Computed values

Compound, Space group, Case, Theory, Remark, Result
CuPrGe2, Cmcm, "(001)-oriented surface, CuPrGe2 termination above CuPrGe2", r²SCAN, -, outward relaxation of surface Pr atoms relative to the slab center -0.14 Å; outward relaxation of surface Cu atoms relative to the slab center -0.10 Å; outward relaxation of surface Ge atoms relative to the slab center 0.02 Å
Cs4TlSbCl12, I41/amd, "(101) surface, ending in Cl (out of SbCl3) over half a plane of Cl, 2 Cs, TlCl3 (out of TlCl4) and Cs2Cl2 and, on the other side, ending in Cl (out of TlCl4) over half a plane of Cl, SbCl2 (out of SbCl3) and Cl", r²SCAN+rVV10, -, "surface energy averaged over both terminations 0.23 J/m²; filled surface-state position with respect to the VB maximum 0.13 eV; average of the principal surface stresses (mean of both faces, tension positive) 0.0 N/m"
Sn2BeMgP4, I-4, "point defect Mg_Sn, defect at 2d (0, 0.5, 0.75), synthesis conditions under which it forms most readily", r²SCAN with HSE06 band edges, further charges may be stable, defect formation energy at mid-gap 1.33 eV
VS2, R-3m, -, r²SCAN+rVV10, -, electron affinity EEA of the free-standing monolayer 5.63 eV; monolayer total magnetic moment 1 μB per formula unit; vertical distance between the top and bottom atoms of a layer 2.85 Å; relaxation strain of the exfoliated layer 0.0 %; basal spacing of the crystal 5.94 Å; shortest distance between atoms in adjacent layers 3.61 Å
RhP3, Im-3, "(110) surface, ending in half a plane of P over 2 P", r²SCAN, -, "surface energy averaged over both terminations 1.52 J/m²; average of the principal surface stresses (mean of both faces, tension positive) 0.4 N/m"
cubic perovskite CaCsF3, Pm-3m, point defect S_F, HSE06, further charges may be stable, (+3/+2) triple donor level above the valence band 2.10 eV; (+3/+2) triple donor level below the conduction band 7.14 eV; (+2/+1) double donor level above the valence band 2.47 eV; (+2/+1) double donor level below the conduction band 6.77 eV; (+1/0) donor level above the valence band 3.48 eV; (+1/0) donor level below the conduction band 5.76 eV
L21 InTiPd2, -, "point defect Va_Ti^0, titanium-rich environment", r²SCAN, -, E_f (unrelaxed) 1.88 eV; change in total magnetization 0.0 μB
Ni0.083Cu0.917Nb2O6, Pbcn, random substitutional alloy, r²SCAN+U, -, E_f -2.52 eV/atom
4H-SiC, P63mc, Ge_Si-Si_C complex, HSE06, Ge_Si–Si_C(+1) can rearrange into a lower defect; Ge_Si–Si_C(0) can rearrange into a lower defect, (+1/0) donor level above the valence band 0.30 eV; (+1/0) donor level below the conduction band 2.84 eV
Ti3ScN4, Cmmm, "(201)-oriented surface, Ti3ScN4 termination above Ti3ScN4", r²SCAN, -, azimuthally averaged tensile surface stress 4.1 N/m
CrSe2, P63/mmc, -, HSE06, -, calculated electronic band gap of a single layer 0.57 eV
CaB2C2, I4/mcm, "(103) surface, ending in BC over Ca", r²SCAN, -, specific surface energy 1.51 J/m²
stibioclaudetite (SbAsO3), -, point defect As_i, r²SCAN+rVV10 with HSE06 band edges, further charges may be stable, (+3/+1) transition level above the valence band 1.79 eV; (+3/+1) transition level below the conduction band 2.70 eV; (+1/0) donor level above the valence band 1.93 eV; (+1/0) donor level below the conduction band 2.57 eV; (0/−1) acceptor level above the valence band 2.85 eV; (0/−1) acceptor level below the conduction band 1.65 eV
Mn2Nb, P63/mmc, dilute W impurity, r²SCAN, it replaces Mn; with a chemical potential of -0.08 eV for the replaced atom, impurity solution energy relative to its pure element 0.27 eV
GaZr6C4, Cmcm, "(001)-oriented surface, ZrGa termination above Zr", r²SCAN, -, work function φ 3.88 eV
scheelite-type ScVO4, I41/a, Fe on Sc's site, r²SCAN with HSE06 band edges, further charges may be stable, emission linewidth at 300 K for hole capture by the -1 charge state 0.49 eV
MgO, -, point defect F_O, r²SCAN, at or just beyond a band edge in HSE06, (+1/−1) transition level above the valence band 6.15 eV
CuNiO2, C2/m, "(11-2) surface, ending in O over CuNi, from the bulk band edges", HSE06, -, ionisation energy 5.56 eV
LaHPo, P-6m2, point defect Va_H, HSE06, -, (+1/0) donor level above the valence band 1.61 eV; (+1/0) donor level below the conduction band 0.62 eV
Ga3Cu3Te4Se2, C2, "point defect N_Te, on the 4c site with fractional coordinates (0.08, 0.25, 0.56)", HSE06, -, (0/−1) acceptor level above the valence band 0.03 eV; (0/−1) acceptor level below the conduction band 1.28 eV
Td-WTe2, -, dilute Ba impurity, r²SCAN+rVV10, it replaces Te, solution enthalpy at the solid solubility limit 3.00 eV; relaxation volume ΔV_rel 6.3 Å³ per solute atom
ScAlO3 perovskite, Pnma, Mg on Al's site, r²SCAN with HSE06 band edges, further charges may be stable, "spectral width of the emission at T = 300 K (e⁻ capture, initial q = 0) 0.74 eV"
alpha-Zn2V2O7, C2/c, interstitial H, r²SCAN with HSE06 band edges, -, (+1/0) donor level above the valence band 2.73 eV; (+1/0) donor level below the conduction band 1.30 eV
Mo4ThK4O16, I41/a, "(100)-oriented surface, O (out of MoO) termination above K, O, Mo (out of MoO) and 2 O", r²SCAN, -, filled surface-state position with respect to the VB maximum 0.18 eV; azimuthally averaged tensile surface stress 0.4 N/m